Calculated properties

When rhombohedral Cu$_{4}$Y$_{4}$O$_{9}$ in R3m is calculated with r2SCAN (remark: the magnetic order is undecided), the largest site-resolved magnetic moment is 0.43 μB, the net magnetization is 0.09 T and the E(lowest non-FM order) − E(FM) is 0.0 meV per magnetic atom.
When tetragonal FeTa$_{2}$B$_{2}$ in P4/mbm is calculated with PBE, the largest site-resolved magnetic moment is 1.75 μB, the net magnetization is 0.00 T, the unsigned degree of spin polarisation at E$_{F}$ is 0.0 % and the E(lowest non-FM order) − E(FM) is -27 meV per magnetic atom.
When orthorhombic BiCuCs$_{2}$ in Cmcm is calculated with PBE, the D$_{calc}$ is 5.06 g/cm3, the energy above the convex hull of competing phases is 50 meV atom⁻¹ and the E$_{coh}$ is 2.10 eV atom⁻¹.
When CsNa2AuS2 in C2/c is calculated with HSE06, the calculated min. direct gap is 3.52 eV, the D$_{calc}$ is 4.43 g/cm3 and the energy above the convex hull of competing phases is 23 meV atom⁻¹.
When rhombohedral Sr$_{2}$BN$_{5}$ in R$\bar{3}$m is calculated with DD-RSH-CAM with spin-orbit coupling, the calculated band gap is 4.8 eV.
When tetragonal Ca$_{2}$C$_{3}$ in I4/mmm is calculated with HSE06, the calculated band gap is 0.9 eV.
When tetragonal CrCs$_{2}$Br$_{4}$ in P4/mmm is calculated with r2SCAN+U+rVV10, the largest site-resolved magnetic moment is 3.53 μB, the net magnetization is 0.00 T and the E(lowest non-FM order) − E(FM) is -7 meV per magnetic atom.
We ran r2SCAN on rhombohedral TaTiN$_{3}$ in R3c and found that its ΔH$_{f}$ is -1.3 eV atom⁻¹.
We ran r2SCAN+U on rhombohedral MoAlO$_{3}$ in R32 and found that its ΔH$_{f}$ is -2.5 eV atom⁻¹.
We ran r2SCAN+rVV10 on α-SnS in Pnma (orbitals: S Sn) and found that its energy of exfoliation is 31.2 meV Å⁻², its S s-orbital character of the VBM in the freestanding monolayer is 1 %, its proportion of sulfur p states at the top of the valence band of a free-standing single layer is 60 %, its Sn s-orbital character of the VBM in the freestanding monolayer is 16 %, its proportion of tin p states at the top of the valence band of a free-standing single layer is 22 % and its relative S-s weight at the conduction band edge of the isolated layer is 14 %.
When orthorhombic WMnBeBr$_{7}$ in C222$_{1}$ is calculated with r2SCAN+U+rVV10, the ΔH$_{f}$ is -0.9 eV atom⁻¹.
We ran PBE on triclinic Mn$_{5}$Mg$_{3}$O$_{12}$ in P1 and found that its D$_{calc}$ is 4.52 g/cm3 and its energy above the convex hull of competing phases is 4 meV atom⁻¹.
We ran r2SCAN on tetragonal AuLiCs$_{2}$I$_{6}$ in I4/mmm and found that its average volume per atom is 43 Å3/atom.
When orthorhombic Ga$_{2}$InCs in Imm2 is calculated with r2SCAN, the D$_{calc}$ is 5.48 g/cm3, the energy above the convex hull of competing phases is 4 meV atom⁻¹ and the E$_{coh}$ is 2.43 eV atom⁻¹.
We ran r2SCAN on monoclinic VPa$_{2}$O$_{6}$ in C2/c and found that its magnetization M is 0.3 μ_B/atom.
We ran PBE on rhombohedral NbTi$_{3}$H$_{6}$ in R$\bar{3}$m and found that its average volume per atom is 9 Å3/atom.